Simulation summary

With r2SCAN with HSE06 band edges, we obtain for La on the Ga site (La<sub>Ga</sub>) in wurtzite gallium mononitride (remark: less sure for a partly filled d or f shell; the host's gap may be too narrow) a transition level above valence band (+1/0) of 0.34 eV and a transition level below conduction band (+1/0) of 2.87 eV. With PBEsol, we obtain for (Al,Y):Hf<sub>0.5</sub>Zr<sub>0.5</sub>O<sub>2</sub>, tetragonal P42/nmc, 3.12% Al plus 3.12% Y cation-site substitution with compensating vacancies on 1.56% of O sites (stress-free, one quasi-random Hf15Zr15AlYO63 cell) (remark: not checked against measurements; the tetragonal cell is distorted, and is tetragonal only on average) a mean optical permittivity of 5.25. With harmonic transition-state theory on optB88-vdW//rev-vdW-DF2, we obtain for the splitting of surface-bound BF into adsorbed boron and fluorine atoms on Ir(111) (remark: the same calculation in rev-vdW-DF2 missed its lab check on barriers) a log10 of the forward rate constant in s⁻¹ (200 °C) of -15.5, a log10 of the forward rate constant in s⁻¹ (300 °C) of -10.5, a log10 of the forward rate constant in s⁻¹ (400 °C) of -7.1 and a log10 of the backward rate constant in s⁻¹ (300 °C, per site at unit coverages) of 8.2. With RPBE//r2SCAN+rVV10, we obtain for the reaction H* + H* → H2(g) (recombinative desorption) at the two atoms of one dimer (Si-H and Si-H) on Si(001)-2x1:H containing one surface Sb atom, placed at the closest like site that is not a bonded neighbour of the reaction site (no H on Sb, 2.36 nm² cell) (remark: r2SCAN+rVV10 missed its lab check on barriers) an activation barrier of 2.53 eV and a reverse barrier (from the adsorbed products) of 0.67 eV. With harmonic transition-state theory on optB88-vdW//rev-vdW-DF2, we obtain for on Mo(111), the step Mo(cyclo-CCHCHCHCH)(CO)2(NO)(a) → Mo(CO)2(NO)(a) + cyclo-CCHCHCHCH(a) (remark: the same calculation in rev-vdW-DF2 missed its lab check on barriers; the barrier may be far too high, as the path may not begin at the reactant's lowest pose; no saddle was found on the path) a log10 of the forward rate constant in s⁻¹ (200 °C) of 10.4, a log10 of the forward rate constant in s⁻¹ (300 °C) of 11.2, a log10 of the forward rate constant in s⁻¹ (400 °C) of 11.8 and a log10 of the backward rate constant in s⁻¹ (300 °C, per site at unit coverages) of 4.4. With r2SCAN, we obtain for the (1 1 1) titanium(III) nitride surface in Fm-3m, #225 (17.1 Å slab, with a stepped cut in a cell of 5.98 × 5.98 Å at 60°, on one of the slab's two faces, for the outermost N atom) (remark: r2SCAN probably overstates the clean faces' magnetism) a Bader charge of -1.49 e and a shortest N-Ti distance of 1.938 Å. With LDA + Kubo-Greenwood on PBEsol geometries, we obtain for site-exchange disorder in iridium monosilicide in Pnma, #62 (long-range order parameter 0.50, where 1 is ordered and 0 random, atoms at rest, averaged over directions) (remark: not checked against measurements; the true value may be far higher, owing to localization; part may come from the host's own distortion; the lattice partly rebuilt itself on relaxing; a cell changed shape, which a film might not allow; not fully relaxed) a residual resistivity of 300 μΩ cm. With r2SCAN+rVV10//rev-vdW-DF2, we obtain for the reaction cyclo[CH(O)CH2CH2CHCHCH]* → chd* + O* on Ru(0001) (chd: 1,3-cyclohexadiene) (remark: the same calculation in rev-vdW-DF2 missed its lab check) an activation barrier from the adsorbed reactant of 0.72 eV. Calculations on gaseous WI5 (name: tungsten pentaiodide) with CCSD(T)//ωB97X-D3(BJ) (remark: not checked against measurements; a ground state's spin is unsure; the ion may have a lower form) yield an adiabatic ionization energy of 7.78 eV. With transition-state theory on optB88-vdW//r2SCAN+rVV10 (no better than guessing on published processes), we obtain for the initial uptake of bis(ethylcyclopentadienyl)ruthenium after the inhibitor acetylacetone (enol) (100 Pa; a full layer wherever it stays) on adsorbate-free Mo(110) against model SiOCH (methylated a-SiO<sub>2</sub>, 2.8 Si-bound CH<sub>3</sub> and 1.4 OH per square nanometre) (precursor at 10 Pa) (remark: r2SCAN+rVV10 missed its lab check on sticking probabilities; first steps on ideal surfaces, not a film's selectivity; one patch of a glass that a learned potential made; the limits are for a further step that takes 1 s or no time; the slab may have a lower form; this approach missed its lab check on selectivity; uptake on Mo(110) may be too high; uptake on SiOCH may be too high) a lower limit of log10 of the uptake rate on Mo(110) over that on SiOCH (150 °C) of -10.9 and a upper limit of log10 of the uptake rate on Mo(110) over that on SiOCH (150 °C) of -7.2. With PBEsol ΔSCF on r2SCAN+rVV10 geometries, we obtain for an F atom (bonded to Mo; F-Mo 1.83 Å; one of 3 alike) of intact adsorbed MoF6 on pristine (0001) facet of α-phase Al<sub>2</sub>O<sub>3</sub> (coverage 0.73 per nm²) (remark: its lab check passed, but had no case like this; partly dissociated, with a bond stretched by over 18%; at best metastable, as a reacted form is lower; a bond of the surface opens; less sure, as electrons probably drifted into a level that the hole pulls down) a core-level F 1s binding energy (from the vacuum level of the adsorbate-free surface, calibrated to one measured line) of 690.46 eV. With rev-vdW-DF2, we obtain for BuSH adsorbed on bare Co(0001) (coverage 1.19 per nm², intact) (remark: the same calculation in r2SCAN+rVV10 missed its lab check; at best metastable, as a reacted form is lower in r2SCAN+rVV10) an adsorption energy (negative if bound) of -1.42 eV. Calculations on the reaction O-SiMe3* + H2O2 → O-SiMe2(OMe)* + H2O (oxidant's insertion; following O-H* + SiMe3(NMe2) → O-SiMe3* + HNMe2; the grafted Si is bonded to one O of the surface) on α-cristobalite SiO<sub>2</sub>(101) with 4.9 single Si-OH groups per nm² (1.63 nm² cell) with transition-state theory on rev-vdW-DF2//r2SCAN+rVV10 (remark: not checked against measurements) yield a log10 of the rate of crossing the barrier in s⁻¹ (from the gas at 1 Torr, per free site, 100 °C) of -6.3, a log10 of the rate of crossing the barrier in s⁻¹ (from the gas at 1 Torr, per free site, 200 °C) of -4.9, a log10 of the rate of crossing the barrier in s⁻¹ (from the gas at 1 Torr, per free site, 300 °C) of -4.0, a log10 of the rate of crossing the barrier in s⁻¹ (from the gas at 1 Torr, per free site, 400 °C) of -3.4, a log10 of the rate constant of crossing the barrier in s⁻¹ (from the adsorbed state, 100 °C) of -3.3 and a log10 of the rate constant of crossing the barrier in s⁻¹ (from the adsorbed state, 200 °C) of -0.2. Calculations on the hcp Ru(0001) / about 15 Å of melt-quenched TaN / hcp Ru(0001) junction (the lowest in energy of 3 small samples, listed from the bottom up, close-packed rows parallel) with RPBE (remark: the same calculation in r2SCAN missed its lab check; a learned potential made the glass) yield a rigid work of separation (at the weakest rigid cut) of 3.37 J/m², a relaxed work of separation (at the weakest rigid cut) of 1.97 J/m², a rigid work of separation (between the lower Ru and the TaN) of 3.37 J/m² and a rigid work of separation (between the TaN and the upper Ru) of 4.68 J/m². Calculations on the gas-phase reaction Ir(MeCp)(chd) + H2 → IrH(chd) + MeCpH (chd: 1,3-cyclohexadiene) with ωB97M-V//PBE0-D3(BJ) (remark: not checked against measurements) yield a reaction enthalpy at 298 K of 252.6 kJ/mol, a Gibbs energy of reaction at 298 K and 1 bar of 229 kJ/mol, a Gibbs energy of reaction at 500 K and 1 bar of 212 kJ/mol and a Gibbs energy of reaction at 700 K and 1 bar of 197 kJ/mol. Calculations on one Ga atom on free-standing pristine monolayer 1H-MoTe2 with HSE06+rVV10 on r2SCAN+rVV10 geometries (remark: the same calculation in r2SCAN+rVV10 missed its lab check) yield a binding energy (at its deepest site, against the free atom, positive if bound) of 1.64 eV and an energy relative to the free atom (at the transition state for passing through) of 0.56 eV. Calculations on an O atom (bonded to 3 In and 1 Zn at 1.99 to 2.25 Å) in amorphous 2:2:1 indium-gallium-zinc oxide (defect-free, quenched sample 5) with HSE06 on r2SCAN geometries (remark: such values missed their lab check; a learned potential made the glass) yield a quadrupole coupling C_Q of ¹⁷O of 2.61 MHz. With rev-vdW-DF2 with HSE06 band edges, we obtain for Er on Zr's site in ZrO2 in Pca21 (with the pure elements as reservoirs) (remark: the guest's 4f shell is frozen; not checked against measurements) a formation energy with Fermi level in mid gap of 0.56 eV and a most stable charge with Fermi level in mid gap of -1 e. With r2SCAN-D4/SMD//B3LYP-D4, we obtain for the aqueous cleavage of the Si-O bond of Si(OSiH3)F2-OSiH3 (a cluster model of SiO2) by water (helped by NH3) (3 further explicit waters, etchant at 1 mol/L, associative path) (remark: this method missed its lab check; the change with temperature is unreliable) a log10 of the Eyring rate per bond in s⁻¹ (80 °C, 1 mol/L of etchant) of 5.1. With scalar-relativistic LDA, we obtain for an isolated pair of neutral Se and Tl atoms (lowest electronic state found, relative to the separate atoms) (remark: not checked against measurements) an interaction energy (0.35 Å apart) of 9426.6 eV, an interaction energy (0.4 Å apart) of 6506.5 eV, an interaction energy (0.45 Å apart) of 4592.9 eV, an interaction energy (0.5 Å apart) of 3269.6 eV, an interaction energy (0.6 Å apart) of 1742.0 eV and an interaction energy (0.7 Å apart) of 1004.7 eV. With RPBE//PBE0-D3(BJ), we obtain for the gas-phase reaction SiCl3I → SiCl3 + I a reaction enthalpy at 298 K of 252.8 kJ/mol. With PBEsol, we obtain for a 2-atom Pt cluster on Al(111) (unreacted with the surface) (remark: the same calculation in r2SCAN+rVV10 missed its lab check) an energy of the heaped or upright form less the flat-lying form of 3.90 eV. With HSE06-D3(BJ) on r2SCAN+rVV10 geometries, we obtain for a 5-layer stack of BN in Ab Bc Ab Ba Ac stacking (sites lettered from the bottom, anions in capitals) (remark: not checked against measurements) an electrostatic potential step (vacuum above minus below) of 109.5 mV and an out-of-plane 2D polarization (positive upward) of 0.970 pC/m. Calculations on an isolated pair of neutral Si and Y atoms (lowest electronic state found, relative to the separate atoms) with scalar-relativistic CCSD(T) (remark: not checked against measurements) yield an interaction energy (0.25 Å apart) of 6267.4 eV, an interaction energy (0.3 Å apart) of 4081.6 eV, an interaction energy (0.35 Å apart) of 2805.8 eV, an interaction energy (0.4 Å apart) of 2020.4 eV, an interaction energy (0.45 Å apart) of 1494.6 eV and an interaction energy (0.5 Å apart) of 1103.6 eV.